Task: estimate the r2SCAN meta-GGA result for Ba2Sb2O7 in P-1, No. 2.
Answer: average volume per atom 17 Å3/atom

Q: What does r2SCAN+U give for Ca7Ni12MoO32 in P1, No. 1?
A: The average volume per atom is 11 Å3/atom.